crystal, space group, case, theory, remark, result
WSi2, I4/mmm, "P migration by the interstitial mechanism, on the way P takes a site of Si and pushes that atom out, at the highest saddle for diffusion in three dimensions, P next to 2 Si and 3 W", r2SCAN meta-GGA, -, Bader charge on P -1.57 e; V_Bader(P) 15.1 Å3
3C-GaP, -, "Rh substituting for Ga, charge +2", r2SCAN meta-GGA, -, mean QTAIM charge q(P) of 4 atoms 2.3 Å from the centre of the defect -0.50 e; mean QTAIM charge q(Ga) of 3 atoms 3.8 Å from the centre of the defect 0.78 e; mean QTAIM charge q(Ga) of 9 atoms 3.9 Å from the centre of the defect 0.78 e
RhAl, Pm-3m, "P at a vacancy trap on the Rh sublattice, P next to 8 Al and 6 Rh", r2SCAN meta-GGA, -, Bader charge on P -1.59 e; V_Bader(P) 19.7 Å3
CoSi2, Fm-3m, "P at a vacancy trap on the Si sublattice, P next to 4 Co and 6 Si", r2SCAN meta-GGA, -, Bader charge on P -0.33 e; V_Bader(P) 14.7 Å3
bare W(110), -, "P atom (in C4H10O2P; bonded to 2 O and C, and to W of the surface) of reacted BuPO3H2 (split into C4H10O2P (on W) and OH (on W)), coverage 0.67 per nm²", r2SCAN on r2SCAN+rVV10 geometries, other products may be lower, initial-state Bader charge of P (no core hole) 1.91 e; Bader charge of P with the core hole (hole charge included) 1.19 e; increase in the adsorbate's Bader electron population with the core hole (an overestimate of the charge transfer) 0.84
TaSi2, P6222, "P_i migration, on the way P takes a site of Si and pushes that atom out, at the highest saddle for diffusion along [001], P next to 4 Si and 5 Ta, host Si displaced off the lattice sites", r2SCAN meta-GGA, -, Bader charge on P -1.23 e; V_Bader(P) 16.0 Å3